First-principles data

Compound; Space group; Theory; Magnetization M [μB per atom]
titanium diberyllide; P6/mmm, hexagonal; r²SCAN+rVV10; 0.00
Na₄ZrSe₄; P4₂/nmc, tetragonal; r²SCAN+rVV10; 0.00
YHfN₂; R-3m, rhombohedral; r²SCAN+rVV10; 0.00
barium tungstate-II; -; r²SCAN+rVV10; 0.00